Calculated properties

optB88-vdW//rev-vdW-DF2 predicts that the reaction SiH2I2* → SiHI2* + H* on Mo(110) (remark: the same calculation in rev-vdW-DF2 missed its lab check; it probably has a faster way to split; only an estimate, as no saddle converged; a reactant or product has no intact minimum) has an energy of the transition state relative to the gas-phase reactant of -0.87 eV. DFT (r2SCAN) predicts that interstitial H in TiAl3 in I4/mmm (another low site, H next to 3 Al and 2 Ti, 1.72 Å from the nearest ideal Al site) (remark: rough, from a coarse k-mesh) has a relaxation volume of 0.9 Å³. DD-r²SCAN gives the P_O defect in alpha-quartz silica in #154 (net spin 1 μB at charge +2 and 2 μB at charge +1, in a metastable form at charge +1) (remark: it has rearranged away from the named sites) a mass-weighted displacement ΔQ between the charge states (+2/+1) of 9.29 amu^½ Å and a largest displacement of an atom between the charge states (+2/+1) of 0.76 Å. DFT (r2SCAN) predicts that the C_i defect in β-gallium oxide in #12 (charge 0, at a 3-fold site of O, C1 symmetry, atom: the defect's C, with 1 O and 2 Ga as neighbours) has a single-atom (Einstein) wavenumber (stiffest axis, with all other atoms held) of 1190 cm-1, a single-atom (Einstein) wavenumber (middle axis, with all other atoms held) of 843 cm-1 and a single-atom (Einstein) wavenumber (softest axis, with all other atoms held) of 419 cm-1. r²SCAN+rVV10 gives an uncharged 180° domain wall in an SnS-type monolayer of SnS (started between two rows, two walls per 6 cells) (remark: not checked against measurements; the wall may be at a saddle, and functionals differ widely) a wall energy (negative if stripes are preferred) of 57.67 meV/Å and a peak polar displacement between the walls as a share of the uniform layer's of 0.97. rev-vdW-DF2 predicts that an ordered monolayer of the carboxylic acid C11H5F17O2 (R-COOH → RCOO* + H*, R = 1H,1H,2H,2H-perfluorodecyl, H* on a surface anion) on clean monoclinic ZrO2(-111) (3.38 molecules per nm², 3 per cell) (remark: this kind of calculation missed its lab check; such tilts were far too large) has a mean tilt of the tails from the surface normal of 34.7 degrees. rev-vdW-DF2 gives one Cs atom on free-standing monolayer 1H-TaS2 with one S vacancy in the upper face (remark: not checked against measurements) a barrier to pass through the sheet from where it lands (from above) of 8.37 eV and a barrier to pass through the sheet from where it lands (from below) of 8.33 eV. LAK on r²SCAN geometries gives an O atom (bonded to 2 In and 1 Zn; to 1 In and 2 Zn without the defect; 2.36 Å from the defect) at interstitial H (charge -1; as H on metal; nearest metals Zn at 1.6 Å, In at 2.1 Å, In at 2.3 Å, Zn at 2.6 Å and Zn at 3.1 Å) in amorphous In-Zn mixed oxide with a molar In-to-Zn ratio of 1:1 (remark: such values missed their lab check; a learned potential made the glass; usually not the lowest form at this charge; includes a lasting rearrangement of the glass) a quadrupole coupling C_Q of ¹⁷O of 3.52 MHz. r²SCAN+rVV10//rev-vdW-DF2 predicts that the reaction Ru(dmpd)2* → Ru(CH3C(CH2)CHC(CH2)CH2)(dmpd)* + H* on Ru(10-15) (dmpd: 2,4-dimethylpentadienyl) (remark: the same calculation in rev-vdW-DF2 missed its lab check) has an activation barrier from the adsorbed reactant of 0.68 eV and an energy of the transition state relative to the gas-phase reactant of -4.66 eV. scalar-relativistic r²SCAN predicts that an isolated neutral S–Ru atom pair (lowest electronic state found, spin-unrestricted) has a net number of unpaired spins (1.3 Å apart) of 0.00, a net number of unpaired spins (1.4 Å apart) of 0.00, a net number of unpaired spins (1.5 Å apart) of 0.00, a net number of unpaired spins (1.6 Å apart) of 4, a net number of unpaired spins (1.8 Å apart) of 4 and a net number of unpaired spins (2 Å apart) of 4. LAK on r²SCAN geometries gives a Zn atom (bonded to 4 O at 1.89 to 2.19 Å) in reduced-density amorphous InGaZnO4 (ρ = 4.75 g cm⁻³) (defect-free, quenched sample 3) (remark: such values missed their lab check; a learned potential made the glass) a quadrupole coupling C_Q of ⁶⁷Zn of 38.9 MHz. rev-vdW-DF2 on r²SCAN+rVV10 geometries predicts that single Ru atom on freestanding monolayer 1H-WSe2 with an O_Se substitutional defect in the upper face (remark: the same calculation in r2SCAN+rVV10 missed its lab check) has an energy relative to the free atom (at the transition state for passing through) of -1.26 eV and an energy relative to an adatom on the pristine sheet (at the transition state for passing through) of 1.25 eV.